KBiTi2Se6 (space group P4/mmm) by DFT-PBE → enthalpy of formation -0.71 eV atom⁻¹
SnGeSSe (space group P3m1) by revTPSS → enthalpy of formation -0.31 eV atom⁻¹
ordered Ga0.5Al0.5Bi (space group P-4m2) by DFT-r2SCAN → lowest optical phonon frequency at Γ (imaginary shown as negative) 40.26 cm⁻¹
CaZrPd4P4 (space group C2/m), -1% biaxial strain in the (100) plane by DFT-PBE → theoretical band gap 0.00 eV